RPBE//r2SCAN+rVV10 predicts that the reaction PH2C(CH3)3(g) → PHC(CH3)3* + H* (dissociative adsorption) at neighbouring atoms of two dimers in one row (bare Si and bare Si) on clean (001) surface of silicon with 2×1 periodicity (cell cross-section 2.36 nm² parallel to the surface) (remark: r2SCAN+rVV10 missed its lab check on barriers; the path was followed in a higher electronic state) has an Ea from the adsorbed state of 0.46 eV, a relative energy of the transition state (zero = separated reactants) of -0.39 eV and an activation energy for the back reaction of 0.76 eV.